Computed values

When the point defect O_N in h-boron nitride (P6₃/mmc, No. 194) is calculated with r2SCAN+rVV10 with HSE06 band edges + a polaron self-interaction correction (remark: such peaks were too low in GaN; this method missed its lab check on levels), the free-to-bound emission peak (radiative hole capture, initial q = 0) is 2.66 eV.
We ran r2SCAN with HSE06 band edges on the point defect Moᵢ in zinc blende boron phosphide (remark: a lower state may be missing; such peaks were too low in GaN) and found that its peak photon energy emitted if electron capture by the +1 charge state is radiative is 1.01 eV.
We ran r2SCAN with HSE06 band edges on the point defect N_O in tausonite (STO) (remark: such peaks were too low in GaN; this method missed its lab check on levels) and found that its peak photon energy emitted if electron capture by the 0 charge state is radiative is 0.85 eV.
We ran r2SCAN+rVV10 with HSE06 band edges on interstitial Cr in 2H-MoS2 (P63/mmc) (remark: a lower state may be missing; a charge may not be stable; such peaks were too low in GaN) and found that its peak photon energy emitted if electron capture by the +2 charge state is radiative is 1.20 eV.
We ran r2SCAN with HSE06 band edges + a polaron self-interaction correction on the point defect La_In in monoclinic ordered In₀.₁₂₅Al₀.₈₇₅N (Cm, No. 8) (atomically ordered alloy) (remark: such peaks were too low in GaN) and found that its peak photon energy emitted if electron capture by the +1 charge state is radiative is 2.82 eV.
When Ru on Ta's site in B-Ta2O5 (C2/c) is calculated with r2SCAN with HSE06 band edges (remark: such peaks were too low in GaN), the free-to-bound emission peak (radiative hole capture, initial q = -1) is 1.96 eV.
We ran r2SCAN with HSE06 band edges on the point defect Pd_Si in 3C-silicon carbide (F-43m, No. 216) (remark: such peaks were too low in GaN) and found that its free-to-bound emission peak (radiative hole capture, initial q = 0) is 0.99 eV.
When the point defect Sc_Ca in fluorite calcium fluoride is calculated with r2SCAN with HSE06 band edges (remark: such peaks were too low in GaN; this method missed its lab check on levels), the free-to-bound emission peak (radiative hole capture, initial q = 0) is 5.98 eV.
When the point defect Moᵢ in anosovite-type tantalum(V) nitride is calculated with r2SCAN with HSE06 band edges (remark: a lower state may be missing; such peaks were too low in GaN), the free-to-bound emission peak (radiative hole capture, initial q = +2) is 1.05 eV.
When the point defect La_Al in alpha-aluminum oxide is calculated with r2SCAN with HSE06 band edges + a polaron self-interaction correction (remark: such peaks were too low in GaN), the peak photon energy emitted if electron capture by the +1 charge state is radiative is 5.13 eV.
We ran r2SCAN with HSE06 band edges on the point defect Mg_Ge in zinc blende Ge₀.₅Si₀.₅ (F-43m, No. 216) (remark: a charge may not be stable; such peaks were too low in GaN) and found that its peak photon energy emitted if electron capture by the 0 charge state is radiative is 0.57 eV.
We ran r2SCAN with HSE06 band edges on the point defect Moᵢ in hexagonal lanthana (remark: a lower state may be missing; a charge may not be stable; such peaks were too low in GaN) and found that its free-to-bound emission peak (radiative hole capture, initial q = +1) is 1.98 eV.
When the point defect Mgᵢ in monoclinic Al₇BN₈ (Cm, No. 8) (atomically ordered alloy) is calculated with r2SCAN with HSE06 band edges (remark: a lower state may be missing; the guest may have taken a host atom's site; the carriers may be the host's own; such peaks were too low in GaN), the free-to-bound emission peak (radiative hole capture, initial q = +1) is 1.59 eV.
We ran r2SCAN with HSE06 band edges on the point defect W_Sc in cubic scandia (Ia-3, No. 206) (8a site, CN = 6 (O), d_avg = 2.12 Å) (remark: such peaks were too low in GaN) and found that its peak photon energy emitted if electron capture by the +3 charge state is radiative is 2.06 eV.
We ran r2SCAN+rVV10 with HSE06 band edges on the point defect Zr_W in 2H-tungsten diselenide (P6₃/mmc, No. 194) (remark: such peaks were too low in GaN) and found that its free-to-bound emission peak (radiative hole capture, initial q = -2) is 0.75 eV.
When the point defect Auᵢ in monoclinic hafnia (P2₁/c, No. 14) is calculated with r2SCAN with HSE06 band edges (remark: a lower state may be missing; the carriers may be the host's own; such peaks were too low in GaN), the free-to-bound emission peak (radiative hole capture, initial q = -1) is 2.46 eV.
We ran r2SCAN with HSE06 band edges on the point defect Nᵢ in zinc blende gallium phosphide (remark: a lower state may be missing; such peaks were too low in GaN) and found that its free-to-bound emission peak (radiative hole capture, initial q = -1) is 1.05 eV.
We ran r2SCAN with HSE06 band edges + a polaron self-interaction correction on the point defect Li_Mg in rutile magnesium fluoride (remark: such peaks were too low in GaN; this method missed its lab check on levels) and found that its peak photon energy emitted if electron capture by the 0 charge state is radiative is 4.49 eV.
We ran r2SCAN with HSE06 band edges on the point defect Si_O in orthorhombic ordered Hf₀.₅Zr₀.₅O₂ (Cmmm, No. 65) (Wyckoff site 4g with 1 Hf and 2 Zr neighbors at an average distance of 2.10 Å) (remark: an unsure finite-size correction; such peaks were too low in GaN) and found that its peak photon energy emitted if electron capture by the +5 charge state is radiative is 0.95 eV.
We ran r2SCAN with HSE06 band edges on C on O's site in MgAl2O4 spinel (Fd-3m) (remark: such peaks were too low in GaN) and found that its peak photon energy emitted if electron capture by the +1 charge state is radiative is 2.80 eV.
We ran r2SCAN with HSE06 band edges + a polaron self-interaction correction on the point defect Cl_O in polar orthorhombic zirconium dioxide (site 4a, local environment Zr: 3, O: 1, mean bond length at the site 2.23 Å) (remark: a charge may not be stable; such peaks were too low in GaN; this method missed its lab check on levels) and found that its free-to-bound emission peak (radiative hole capture, initial q = 0) is 4.06 eV.
We ran r2SCAN with HSE06 band edges + a polaron self-interaction correction on the point defect Si_Ti in tetragonal BTO (remark: the perfect host is probably unstable at 0 K; a charge may not be stable; such peaks were too low in GaN) and found that its peak photon energy emitted if electron capture by the +1 charge state is radiative is 1.10 eV.
We ran r2SCAN+rVV10 with HSE06 band edges on the point defect P_Al in cubic ordered In₀.₇₅Al₀.₂₅As (P-43m, No. 215) (atomically ordered alloy) (remark: such peaks were too low in GaN) and found that its free-to-bound emission peak (radiative hole capture, initial q = +1) is 0.40 eV.
We ran r2SCAN with HSE06 band edges on the point defect N_O in bixbyite indium(III) oxide (remark: such peaks were too low in GaN; this method missed its lab check on levels) and found that its free-to-bound emission peak (radiative hole capture, initial q = -1) is 1.28 eV.
We ran r2SCAN+rVV10 with HSE06 band edges on the point defect Bi_In in zinc blende indium phosphide (F-43m, No. 216) (remark: such peaks were too low in GaN) and found that its free-to-bound emission peak (radiative hole capture, initial q = 0) is 0.55 eV.
When the point defect As_Al in zinc blende aluminum phosphide is calculated with r2SCAN with HSE06 band edges (remark: such peaks were too low in GaN), the peak photon energy emitted if electron capture by the +2 charge state is radiative is 1.14 eV.
When the point defect Znᵢ in alpha-silicon nitride (P31c, No. 159) is calculated with r2SCAN with HSE06 band edges (remark: a lower state may be missing; such peaks were too low in GaN), the peak photon energy emitted if electron capture by the +2 charge state is radiative is 2.33 eV.
When vanadium substituting for Ga in wurtzite gallium nitride (P6₃mc, No. 186) is calculated with r2SCAN with HSE06 band edges (remark: such peaks were too low in GaN; this method missed its lab check on levels), the peak photon energy emitted if electron capture by the +2 charge state is radiative is 1.30 eV.
When the point defect Au_Y in cubic yttria (Ia-3, No. 206) (substitutional on Wyckoff letter d (multiplicity 24), surrounded by 6 oxygen atoms averaging 2.28 Å away) is calculated with r2SCAN with HSE06 band edges (remark: may be too deep; such peaks were too low in GaN), the free-to-bound emission peak (radiative hole capture, initial q = -1) is 1.32 eV.
When Ta on Pb's site in tetragonal PbTiO3 (P4mm) is calculated with r2SCAN with HSE06 band edges + a polaron self-interaction correction (remark: such peaks were too low in GaN), the free-to-bound emission peak (radiative hole capture, initial q = +2) is 1.99 eV.
When the point defect Ca_Pb in orthorhombic PZO (PbZrO₃) (Pbam, No. 55) (4h site, CN = 8 (O), d_avg = 2.73 Å) is calculated with r2SCAN with HSE06 band edges (remark: may be too deep; such peaks were too low in GaN), the free-to-bound emission peak (radiative hole capture, initial q = -2) is 2.46 eV.